Computed values

Compound, Space group, System, Method, Remark, Result
Y2NiAl4Si2, I4/mmm, "neutral Ni(Si), 36-atom cell", r2SCAN+rVV10, -, DOS within ~0.4 eV of EF 0.326 states/eV per atom
Mg2Rh, Cmcm, "neutral N(i), 36-atom cell", MS-PBEl, -, DOS within ~0.4 eV of EF 0.294 states/eV per atom
CrMo2Co5, Cmmm, -, optB88-vdW, -, DOS within ~0.4 eV of EF 1.118 states/eV per atom; DOS spin polarization near EF -2.82 %; maximum atom-resolved spin moment 0.596 Bohr magnetons
Y2PdAuAl4, Amm2, -, HSE06 hybrid DFT, -, DOS within ~0.4 eV of EF 0.212 states/eV per atom
Ag2In6Sn, Cm, "neutral Sn(In) (site 6 of 6), 27-atom cell", HSE06 hybrid DFT, -, DOS within ~0.4 eV of EF 0.364 states/eV per atom
SrCa4Ag2, P2_1/m, "neutral Vac(Sr), 28-atom cell", r2SCAN meta-GGA, -, DOS within ~0.4 eV of EF 0.803 states/eV per atom
TiSi2, C2/c, "Be(Si) (12-fold site), 1 in 20", r2SCAN meta-GGA, -, DOS within ~0.4 eV of EF 0.246 states/eV per atom
HfNb4N5, I4/m, "C(N) (next to 2 Hf and 4 Nb), 1 in 20", TM, -, DOS within ~0.4 eV of EF 0.319 states/eV per atom
Rh2Sn, Pnma, -, SCAN, -, DOS within ~0.4 eV of EF 0.680 states/eV per atom
Sc3PtNi2, P4/mmm, "Lu(Sc) (8-fold site), 1 in 12", GGA-PBEsol, -, DOS within ~0.4 eV of EF 0.654 states/eV per atom
TiAu2Sn, P4/mmm, "neutral Ti-on-Au antisite, 32-atom cell", rev-vdW-DF2, -, DOS within ~0.4 eV of EF 0.760 states/eV per atom
YW4O12, I4/mmm, -, GGA-PBEsol, -, DOS within ~0.4 eV of EF 0.208 states/eV per atom
CaMgLaPt2, F222, -, GGA-PBEsol, -, DOS within ~0.4 eV of EF 0.539 states/eV per atom; formation energy referenced to the I4/mmm phases of Mg2LaPt2 and Ca2LaPt2 6.833 meV atom⁻¹
Ta2GaC MAX phase, P6_3/mmc, "Sn(Ga), 1 in 8", HSE06 hybrid DFT, -, DOS within ~0.4 eV of EF 0.297 states/eV per atom
Cr2WMoC4, Pmm2, -, r2SCAN+rVV10, -, DOS within ~0.4 eV of EF 0.270 states/eV per atom
HfMoSi4, P4/mmm, "neutral Vac(Si) (9-fold site), 24-atom cell", r2SCAN meta-GGA, -, DOS within ~0.4 eV of EF 0.347 states/eV per atom
Hf3ZrC2N2, P4mm, "B substituting for C (next to 5 Hf and 1 Zr), 1 in 8", optB88-vdW, "doubtful: the k-mesh, or the interpolation on it, may be too coarse", DOS within ~0.4 eV of EF 0.184 states/eV per atom
Ca2Cu2Sn, C2/c, -, r2SCAN meta-GGA, -, DOS within ~0.4 eV of EF 0.347 states/eV per atom
Au, I4/mmm, -, r2SCAN meta-GGA, -, DOS within ~0.4 eV of EF 0.265 states/eV per atom
Ac2CoCuO6, C2/m, "neutral Vac(Co), 40-atom cell", r2SCAN meta-GGA, -, DOS within ~0.4 eV of EF 0.273 states/eV per atom; DOS spin polarization near EF -27.98 %; maximum atom-resolved spin moment 1.491 Bohr magnetons
Fr2KCdF6, I4/m, "S(F) (site 1 of 2), 1 in 18", GGA-PBEsol, "doubtful: the average over energy may be far from the value at the Fermi level itself, and can even change the other way", DOS within ~0.4 eV of EF 0.597 states/eV per atom
Ta4W3Mo4, C2/m, -, r2SCAN+SOC, -, DOS within ~0.4 eV of EF 0.527 states/eV per atom
Ge4Si11C, Pm, -, GGA-PBEsol, -, DOS within ~0.4 eV of EF 0.090 states/eV per atom
monteponite (CdO), -, -, SG4, -, DOS within ~0.4 eV of EF 0.287 states/eV per atom
Zr4VC2N3, Imm2, "neutral Va(Zr) (site 3 of 4), 30-atom cell", HSE06 hybrid DFT, -, DOS within ~0.4 eV of EF 0.207 states/eV per atom
Zr3PtNiAuZn3, P3, "neutral Au(Zr), 27-atom cell", r2SCAN meta-GGA, -, DOS within ~0.4 eV of EF 0.565 states/eV per atom
PtPd3Bi8, R-3, "Ge(Bi) (next to 1 Bi and 3 Pd), 1 in 16", GGA-PBEsol, -, DOS within ~0.4 eV of EF 0.469 states/eV per atom
La2SbTe3, P4/nmm, -, LAK, doubtful, DOS within ~0.4 eV of EF 0.198 states/eV per atom
Fe3Pt2Ni5, P4/mmm, -, HSE06 hybrid DFT, -, DOS within ~0.4 eV of EF 0.427 states/eV per atom; DOS spin polarization near EF -45.04 %; maximum atom-resolved spin moment 3.383 Bohr magnetons
TiIrSi, Pnma, "Sn(Ir), 1 in 8", r2SCAN meta-GGA, -, DOS within ~0.4 eV of EF 0.558 states/eV per atom
Ti6Rh7Al16, Fm-3m, "titanium-site vanadium, 1 in 6", r2SCAN+rVV10+SOC, -, DOS within ~0.4 eV of EF 0.447 states/eV per atom
Cu3InO6, C2/m, "Au substituting for Cu (4-fold site), 1 in 9", BLYP, -, DOS within ~0.4 eV of EF 0.654 states/eV per atom